Computed values

* rhombohedral K3B6O10Br in R3m, No. 160, Na substitutional on K, on 1 of 6 sublattice sites: DFT-PBEsol substitution energy E_sub 0.45 eV
* tetragonal RbMgP in P4/nmm, No. 129: HSE12 computed VBM–CBM gap 2.52 eV